First-principles data

[r²SCAN ΔSCF on r²SCAN+rVV10 geometries] amorphous Si3N4 with NH2 and NH surface densities of 4.3 and 4.3 nm⁻², respectively, surface N atom (bonded to H and 2 Si, and to Hf of the adsorbate; donating an H bond to N; 0.9 Å below the adsorbate-free surface's top heavy atom) beside reacted HfBr4 (split into Br3Hf (on N) and Br (on Si)), coverage 0.86 per nm² (remark: its lab check passed, but had no case like this; one small patch, and a learned potential made the glass; the surface is metastable, as it has a lower form; other products may be lower): binding energy Eb of the nitrogen 1s level with respect to the vacuum level of the surface without adsorbates (calibrated to one measured line) = 402.08 eV, ΔEB(N 1s) relative to the substrate line = 1.06 eV, N 1s XPS shift due to initial-state effects, measured from the substrate's own peak = 0.97 eV, screening component of the substrate-referenced nitrogen 1s binding-energy shift = 0.09 eV